WAl12 (Im-3): theory against experiment

Lattice constant a: lab: 7.58 Å (WAl12 type) | calculated: PBEsol 7.54 Å; PBE 7.585 Å; r2SCAN 7.538 Å
Density: lab: 3.88 g/cm³ (cubic) | calculated: r2SCAN 3.93 g/cm³; revTPSS 3.96 g/cm³; PBEsol 3.933 g/cm³; PBE 3.863 g/cm³